{"formula": "zinc-blende BN", "case": "Hᵢ–S_N pair, 0 charge state, C_3v configuration", "xc": "RPBE at r²SCAN's lattice", "d(H–B) at the defect [Å]": 1.154}